- diamond cubic Si (space group Fd-3m), In on Si's site next to Zn on Si's site, charge 0, spin 1/2, about Cs symmetry, nucleus: Si with 3 Si at 2.33 to 2.37 Å and 1 Zn at 2.38 Å, with the most spin, mean of 2 alike: PBEsol on HSE06 geometries (remark: the cell is far too small for this state) spin density integrated over the atom's Voronoi cell 0.073 electrons